With MACE-MPA-0 (machine-learned potential), we obtain for TiVMoTe6 (No. 8) (remark: doubtful: it includes the strain energy of another functional's geometry) an alloy formation enthalpy from the C2/m parent compounds V2MoTe6 and Ti2MoTe6 of 15.97 meV atom⁻¹.